First-principles data

Calculations on cleavage through a sheet of Sn on Fe sites in the (100) plane of Fe in Im-3m (3.22 Sn per nm² or 1 per 4 primitive cells of the plane, neutral cell, cut between atomic planes 1.39 Å apart) with RPBE on rescaled PBEsol geometries (remark: the same calculation in PBEsol missed its lab check) yield a change in the relaxed work of separation per Sn atom (its segregation energy from the crystal to the new surface, negative if it embrittles) of -2.19 eV and a relative change in the relaxed work of separation (from the pure crystal's) of -24.4 %.